Calculated properties

Calculations on the gas-phase reaction ZrCp(OiPr)3 → ZrCpH(OiPr)2 + Me2CO with PBE0-D3(BJ) yield a magnitude of the imaginary frequency at the transition state of 72 cm-1, an internuclear distance of the partially broken C-H bond in the activated complex of 2.211 Å, an internuclear distance of the partially broken Zr-O bond in the activated complex of 2.446 Å and a forming Zr-H bond length in the transition state of 1.898 Å.

Calculations on the gas-phase reaction VCl4 + HF → VFCl3 + HCl with PBE0-D3(BJ) yield a magnitude of the imaginary frequency at the transition state of 489 cm-1, an internuclear distance of the partially broken F-H bond in the activated complex of 1.162 Å, an internuclear distance of the partially broken V-Cl bond in the activated complex of 2.493 Å, a forming Cl-H bond length in the transition state of 1.519 Å and a forming V-F bond length in the transition state of 1.943 Å.

With PBE0-D3(BJ), we obtain for the gas-phase reaction Sn(tBu)Cl3 → SnHCl3 + Me2C=CH2 a magnitude of the imaginary frequency at the transition state of 1008 cm-1, an internuclear distance of the partially broken C-H bond in the activated complex of 1.759 Å, an internuclear distance of the partially broken Sn-C bond in the activated complex of 2.289 Å and a forming Sn-H bond length in the transition state of 1.862 Å.

With PBE0-D3(BJ), we obtain for the gas-phase reaction AsH2Cl → AsH + HCl a magnitude of the imaginary frequency at the transition state of 544 cm-1, an internuclear distance of the partially broken As-H bond in the activated complex of 1.881 Å, an internuclear distance of the partially broken As-Cl bond in the activated complex of 2.747 Å and a forming Cl-H bond length in the transition state of 1.414 Å.